rutile (titanium dioxide), [110]–[001] shear strain: +5.4% by HSE06+BSE => refractive index n at 589 nm with electron-hole interaction 2.733; vs measured: unstrained TiO2 (rutile, P42/mnm): refractive index 2.616 (at 589 nm, lower of two principal indices)
AlSc3O6 in R3 by DFT-PBEsol => c33 268.5 GPa, c44 95.95 GPa, Poisson's ratio (Voigt–Reuss–Hill average) 0.294, vL (polycrystal) 8.889 km/s, polycrystalline shear wave velocity 4.799 km/s, Debye characteristic temperature from elastic data 723.9 K
sodium lead sulfide Na2Pb2S3 in C2/m, [001] axis strained uniaxially by +0.75% by PET-OMAD-S (machine-learned potential) => E(ε) − E(0) 0.123 meV/atom, applied uniaxial stress (σ > 0 for tension) 0.199 GPa
AlLa2Y intermetallic in I-4m2 by DFT-r2SCAN => mean carrier speed at the Fermi energy 2.766 10⁵ m/s, orientationally averaged unscreened plasma frequency 3.365 eV, unscreened plasma energy in the basal plane 3.423 eV, intraband plasma frequency ωp (E ∥ c) 3.247 eV, ρ0λ averaged over transport directions 14.05 10⁻¹⁶ Ω m², in-plane ρ0 × λ (⊥ c) 13.90 10⁻¹⁶ Ω m²